First-principles data

r2SCAN+rVV10 run on H-containing amorphous SiOCN (11 at.% H, simulated as Si40O40N18C10H14), reaction Si-O + H2 → Si-H + H-O of one molecule with one Si-O bond, at the top of the barrier, where Si bonded to 3 O and 1 C is attacked and O bonded to 2 Si (bond angle 158°) leaves, for one 1.67 Å bond chosen for a low TS (remark: the glass is a bond-switching model; other bonds change too; the highest of 2 saddles) finished: leaving-group distance d(Si–O_lg) at the attacked Si = 1.91 Å, separation between the Si under attack and the incoming molecule's attacking H = 2.09 Å, H···H distance (attacking atom of the molecule to transferred atom) = 1.55 Å, internuclear distance r from the migrating H to the leaving-group O = 0.98 Å